| formula | symmetry | system | functional | remark | heat of formation [eV per atom] |
|---|---|---|---|---|---|
| InMnGe | P4/nmm | - | DFT (PBEsol) | - | 0.0 |
| trigonal Li2ThN2 | P-3m1 | - | PET-OMat-S (machine-learned potential) | - | -1.1 |
| tetragonal ScMn2In4 | I4/mmm | - | DFT (PBEsol) | - | 0.0 |
| tetragonal MgTiN2 | I4_1/amd | - | DFT-LDA | - | -1.7 |
| monoclinic Ba2SrCaSe3S | C2/m | C2/m ordered phase, 50% dissimilar pairs | N12 | doubtful: it includes the strain energy of another functional's geometry | -1.9 |
| Be3HgZn3Te7 | R3m | - | r2SCAN meta-GGA | - | -0.4 |
| orthorhombic NiPdSe2 | Pnnm | - | DFT (PBEsol) | - | -0.3 |
| NiAgPd2Sn2 | P3m1 | - | SCAN+rVV10 | doubtful: it includes the strain energy of another functional's geometry | -0.3 |
| tetragonal VCu | P4/mmm | - | DFT-LDA | - | 0.1 |
| CrPd2Rh | P4/mmm | - | r2SCAN meta-GGA | doubtful | -0.1 |
| tetragonal Zr2CrAg | P4/mmm | - | MACE-MPA-0 (machine-learned potential) | doubtful: it relaxed to a cell whose proportions differ from the given one's by over 8% | 0.0 |
| hexagonal U2NiHgSn2 | P-6m2 | - | AM05 | doubtful: it includes the strain energy of another functional's geometry | 0.0 |